r²SCAN+rVV10 run on (N2H6)(AsF3)F2 [Ama2] finished: b-axis hole mass mh,b = 3.1 m_e, c-axis hole mass mh,c = 3.4 m_e
r²SCAN+rVV10 run on Cs2RbAlAs2 [Ibam] finished: hole effective mass along a = 0.56 m_e, c-axis hole mass mh,c = 0.65 m_e, b-axis hole mass mh,b = 5.1 m_e
DFT-r2SCAN run on KFeS2 [C2/c] finished: effective mass of holes at 13° to the c-axis = 0.76 m_e, b-axis hole mass mh,b = 1.4 m_e, hole effective mass at 13 degrees from the direction perpendicular to the bc plane = 6.1 m_e
r²SCAN+rVV10 run on ZnInGaTeS3 [P1] finished: mh* at 7° from [11−1] = 0.37 m_e, mh* at 26° from [011] = 1.8 m_e, mh* at 27° from [1−10] = 6.0 m_e
r²SCAN+rVV10 run on Rb3Pr2PmS6 [C2/m] finished: b-axis hole mass mh,b = 0.73 m_e, hole effective mass along a = 0.73 m_e, hole effective mass perpendicular to the ab plane = 3.8 m_e
DFT-r2SCAN run on K3HgF7 [Cm] finished: hole eff. mass (15° from a) = 9.9 m_e, b-axis hole mass mh,b = 9.9 m_e
DFT-r2SCAN run on InGaHfF6 [C2] finished: hole effective mass at 7 degrees from the direction perpendicular to the bc plane = 1.5 m_e, b-axis hole mass mh,b = 1.6 m_e, effective mass of holes at 7° to the c-axis = 4.4 m_e
DFT-r2SCAN run on Ba3WN4 [Pnma] finished: b-axis hole mass mh,b = 2.1 m_e, c-axis hole mass mh,c = 4.1 m_e, hole effective mass along a = 6.1 m_e
DFT-r2SCAN run on PtSe [P42/m] finished: mh (∥ ab) = 0.71 m_e, c-axis hole mass mh,c = 2.5 m_e
DFT-r2SCAN run on SrAgGaF6 [P-31c] finished: mh (∥ ab) = 8.5 m_e, c-axis hole mass mh,c = 9.1 m_e
DFT-r2SCAN run on Na3AsF6 [P21/c] finished: b-axis hole mass mh,b = 8.0 m_e, hole effective mass perpendicular to the ab plane = 18 m_e, hole effective mass along a = 24 m_e
DFT-r2SCAN run on KNa3Ag2P2 [Pm] finished: b-axis hole mass mh,b = 0.61 m_e, effective mass of holes at 12° to the c-axis = 1.2 m_e, hole effective mass at 12 degrees from the direction perpendicular to the bc plane = 2.2 m_e
r²SCAN+rVV10 run on InGeSe3 [P-31m] finished: mh (∥ ab) = 1.9 m_e, c-axis hole mass mh,c = 0.42 m_e
r²SCAN+rVV10 run on C19H9F6O3P [R-3c] finished: mh (∥ ab) = 2.6 m_e, c-axis hole mass mh,c = 5.0 m_e
DFT-r2SCAN run on Cs3ClF6 [Immm] finished: hole effective mass along a = 7.2 m_e, c-axis hole mass mh,c = 36 m_e, b-axis hole mass mh,b = 41 m_e
r²SCAN+U run on BaMgNiF7 [P21/c] finished: b-axis hole mass mh,b = 4.2 m_e, hole eff. mass (14° from a) = 24 m_e
r²SCAN+rVV10 run on C15H10KNO5 [P21] finished: b-axis hole mass mh,b = 3.0 m_e, hole effective mass along [10−1] = 10 m_e
DFT-r2SCAN run on Ca4SeS3 [P4/mmm] finished: mh (∥ ab) = 0.67 m_e, c-axis hole mass mh,c = 1.4 m_e
r²SCAN+rVV10 run on Sr5Te4Se [I4/mmm] finished: mh (∥ ab) = 0.51 m_e, c-axis hole mass mh,c = 1.8 m_e
r²SCAN+U run on CaCoRuO6 [P312] finished: mh (∥ ab) = 8.7 m_e, c-axis hole mass mh,c = 2.3 m_e
r²SCAN+rVV10 run on TlSnBr2F [P21/m] finished: b-axis hole mass mh,b = 0.60 m_e, mh* at 17° from [10−1] = 0.87 m_e, mh* at 15° from [101] = 5.8 m_e
DFT-r2SCAN run on NaY(BH4)4 [Cmcm] finished: hole effective mass along a = 2.3 m_e, c-axis hole mass mh,c = 6.8 m_e, b-axis hole mass mh,b = 17 m_e
r²SCAN+rVV10 run on Rb5Au2OCl [Immm] finished: hole effective mass along a = 0.44 m_e
r²SCAN+U run on hexagonal SrNiO3 finished: mh (∥ ab) = 1.7 m_e, c-axis hole mass mh,c = 2.8 m_e
r²SCAN+U run on AcNiReO6 [P312] finished: mh (∥ ab) = 3.8 m_e, c-axis hole mass mh,c = 6.1 m_e
r²SCAN+U+rVV10 run on Pb2VCl6 [R-3] finished: mh (∥ ab) = 7.0 m_e
DFT-r2SCAN run on FrBiO3 [R-3] finished: mh (∥ ab) = 12 m_e, c-axis hole mass mh,c = 13 m_e
DFT-r2SCAN run on SrAlB3O7 [Cmme] finished: hole effective mass along a = 0.79 m_e, c-axis hole mass mh,c = 5.3 m_e, b-axis hole mass mh,b = 8.0 m_e
DFT-r2SCAN run on Rb3Cm(PO4)2 [P-3m1] finished: mh (∥ ab) = 8.0 m_e, c-axis hole mass mh,c = 19 m_e
r²SCAN+rVV10 run on K2PuSe3 [C2/m] finished: b-axis hole mass mh,b = 2.5 m_e, hole effective mass along a = 8.0 m_e
DFT-r2SCAN run on AuScOSe [P2221] finished: c-axis hole mass mh,c = 0.45 m_e, hole effective mass along a = 0.70 m_e, b-axis hole mass mh,b = 2.3 m_e
DFT-r2SCAN run on MoFe2P12 [Pbcn] finished: c-axis hole mass mh,c = 0.86 m_e, b-axis hole mass mh,b = 2.2 m_e, hole effective mass along a = 2.6 m_e